{"compound": "Mg₂Al₄Si₅O₁₈", "space_group": "P1, triclinic", "expt.": "Mg2Al4Si5O18 (cordierite, Cccm): formation enthalpy = -9158.7 kJ/mol (298 K, assessed for consistency with phase equilibria)", "method": "r²SCAN", "E_f [eV atom⁻¹]": -3.12}
{"compound": "Fe₂Al₉Si₄O₂₄", "space_group": "C2/m, monoclinic", "method": "r²SCAN+U", "shortest Si–O bond length [Å]": 1.63, "shortest Al–O bond length [Å]": 1.83, "shortest Fe–O bond length [Å]": 1.86}
{"compound": "Ca₂YCu₄Ge₄", "space_group": "Immm, orthorhombic", "method": "r²SCAN", "average interband dielectric loss factor ε″ over the 800–2500 nm band": 24}
{"compound": "C4H12Cl2CoN20", "space_group": "P4nc", "method": "HSE", "calculated smallest direct gap [eV]": 4.64}